Pt2FeCo in #44
functional: r²SCAN
E_f: -0.16 eV per atom